| compound | symmetry | case | functional | remark | result | experimental value |
|---|---|---|---|---|---|---|
| orthorhombic Pb3SnCGe3 | Amm2 | - | PBEsol | - | DOS within ~0.4 eV of EF 0.287 states/eV per atom | - |
| rock-salt HfC(001) surface | - | film thickness 20.9 Å | r2SCAN | - | work function φ 4.15 eV | HfC (Fm-3m): work function 3.3 eV (approximate value) |
| 1T-HfSe2 | P-3m1 | Nb dopant on a Hf site (NbHf), substitution level 1/9 | LDA | doubtful | total spin magnetic moment of the cell 0.332 μ_B; largest local spin magnetic moment μ_spin 0.133 μ_B | - |
| Pd2Pt2Se4Te3S | - | two-dimensional (2D) nanosheet | PBE | - | mh* (harmonic average over directions) 1.485 m₀; mixing energy relative to isostructural PtPdSe2S2 and PtPdSe2Te2 sheets 5.481 meV atom⁻¹ | - |
| Zn3BeSi4C4S4 | - | two-dimensional (2D) nanosheet | PBE | - | ⟨dNN⟩ 1.943 angstrom; geometric thickness (center to center of the outermost atoms) 3.224 angstrom; a-axis length 6.845 angstrom; average distance from Be to its 3 nearest neighbors 1.828 angstrom; average distance from Zn to its 3 nearest neighbors 2.047 angstrom | - |
| Janus SnSSe | - | two-dimensional (2D) nanosheet, thickness of 4 layers | PBE0@PBE | doubtful | ionization potential (IP) 6.32 eV | - |
| monoclinic Ca4GeN4 | P2_1/c | Al dopant on a Ge site (AlGe), substitution level 1/4 | r2SCAN | doubtful: it includes the strain energy of another functional's geometry | substitutional energy -0.27 eV | - |
| rhombohedral AlYO3(11-20) surface | R-3c | film thickness 5.3 Å | PBEsol | - | electron affinity χ 2.41 eV | - |
| SiGe | P-6m2 | (11-20) surface, 5.9 Å film, hydrogen-capped | PET-MAD-S 1.6 (machine-learned potential) | - | surface energy referenced to the bulk and molecular H2 0.340 J/m2 | - |
| CuAu-ordered GaAlAs2 | - | Cd dopant on an Al site (CdAl), substitution level 1/8 | PBE+D3(BJ) | - | substitutional energy 1.46 eV | - |
| monoclinic In4P2AsSb | Cm | - | PET-OMAD-S (machine-learned potential) | without LO-TO splitting | highest Γ-point phonon frequency 313 1/cm | - |
| cubic PbHg3Na4Li8 | Pm-3m | - | r2SCAN | - | density 4.877 g/cm³; ⟨dNN⟩ 2.975 angstrom; a-axis length 6.880 angstrom; average distance from Pb to its 8 nearest neighbors 2.987 angstrom; average distance from Hg to its 8 nearest neighbors 2.977 angstrom | - |
| rhombohedral Zn2PBr | R3m | two-dimensional (2D) nanosheet, thickness of 4 layers | PBE+rVV10L | - | work function φ 4.15 eV | - |
| rhombohedral Cr2O3 | R-3c | neutral interstitial F atom (F_i), 40-atom supercell | PBEsol | - | maximum atomic displacement in the host lattice 0.233 angstrom | - |
| CuPt-ordered InGaP2 | R3m | (11-20) surface, 4.0 Å film | PBEsol | - | ionization potential (IP) 5.52 eV | - |
| alpha-quartz GeO2 | P3121 | neutral H interstitial, 27-atom cell | PBEsol+D3(BJ) | - | theoretical width of the largest electronic gap close to EF 3.006 eV; theoretical energy gap between occupied and unoccupied states 0.000 eV | undoped GeO2 (hexagonal, quartz type, P3121): band gap 6.6 eV |